alpha-Al2O3 (R-3c), Ge on Al's site next to interstitial H by hybrid DFT (HSE06) -> binding energy (positive if they attract) (Ge_Al(+1) + H_i(+1) → Ge_Al–H_i(+2)) -0.42 eV, binding energy (positive if they attract) (Ge_Al(+1) + H_i(-1) → Ge_Al–H_i(0)) 1.40 eV, binding energy (positive if they attract) (Ge_Al(0) + H_i(-1) → Ge_Al–H_i(-1)) 1.54 eV, binding energy (positive if they attract) (Ge_Al(-1) + H_i(-1) → Ge_Al–H_i(-2)) 0.78 eV
zinc-blende GaAs (F4̄3m, no. 216), As-As pair (As(Ga)–As(Ga)) by DFT (r2SCAN) -> binding energy (positive if they attract) (As_Ga(+1) + As_Ga(+2) → As_Ga–As_Ga(+3)) -0.39 eV, binding energy (positive if they attract) (As_Ga(+1) + As_Ga(+1) → As_Ga–As_Ga(+2)) -0.04 eV